Computed values

At the r²SCAN+D3(BJ) level, a sheet of LaAt3 in Cmcm (1 layer) shows a harmonic average of the effective mass of holes over crystal directions of 0.418 m_e.